Formula & System & Theory & Remark & Result \\
\hline
gaseous WBr3 & - & r2SCAN-D4//PBE0-D3(BJ) & - & quartet-to-broken-symmetry-doublet energy difference 43.6 kJ/mol \\
gaseous CoCl2(NH3) & - & ωB97M(2)//PBE0-D3(BJ) & - & quartet-to-broken-symmetry-doublet energy difference 58.7 kJ/mol \\
gaseous IrF4 & - & r2SCAN-D4//PBE0-D3(BJ) & - & quartet-to-broken-symmetry-doublet energy difference 53.1 kJ/mol \\
gaseous VCp2 & - & ωB97M-V//PBE0-D3(BJ) & - & quartet-to-broken-symmetry-doublet energy difference 72.5 kJ/mol \\
gaseous Mo(thd)3 & thd: 2,2,6,6-tetramethyl-3,5-heptanedionato & ωB97M(2)//PBE0-D3(BJ) & - & quartet-to-broken-symmetry-doublet energy difference 71.9 kJ/mol \\
gaseous IrI2 & - & ωB97M-V//PBE0-D3(BJ) & spin-orbit coupling is treated only roughly & quartet-to-broken-symmetry-doublet energy difference 54.5 kJ/mol \\
gaseous Co(mmp)2 & mmp: 1-methoxy-2-methyl-2-propoxo & ωB97M(2)//PBE0-D3(BJ) & a ground state's spin is unsure & quartet-to-broken-symmetry-doublet energy difference -14.0 kJ/mol \\
gaseous CoCl2(PMe3) & - & ωB97M-V//PBE0-D3(BJ) & a ground state's spin is unsure & quartet-to-broken-symmetry-doublet energy difference 42.4 kJ/mol \\
gaseous MoOBr & - & ωB97M(2)//PBE0-D3(BJ) & - & energy of the broken-symmetry doublet relative to the quartet 46.2 kJ/mol \\
gaseous VI2 & - & ωB97M(2)//PBE0-D3(BJ) & - & quartet-to-broken-symmetry-doublet energy difference 81.4 kJ/mol \\
gaseous CoCl2(NCMe) & NCMe: acetonitrile & ωB97M-V//PBE0-D3(BJ) & - & quartet-to-broken-symmetry-doublet energy difference 84.0 kJ/mol \\
gaseous VCl2 & - & PBE0-D3(BJ) & - & quartet-to-broken-symmetry-doublet energy difference 79.0 kJ/mol \\
gaseous Ti(OH) & - & ωB97M-V//PBE0-D3(BJ) & a ground state's spin is unsure & quartet-to-broken-symmetry-doublet energy difference 6.4 kJ/mol \\
gaseous Ti(NMe2) & - & r2SCAN-D4//PBE0-D3(BJ) & - & quartet-to-broken-symmetry-doublet energy difference 40.7 kJ/mol \\
gaseous IrBr2 & - & PBE0-D3(BJ) & spin-orbit coupling is treated only roughly & quartet-to-broken-symmetry-doublet energy difference 51.3 kJ/mol \\
gaseous CoCl2(AsH3) & - & r2SCAN-D4//PBE0-D3(BJ) & - & quartet-to-broken-symmetry-doublet energy difference 40.7 kJ/mol \\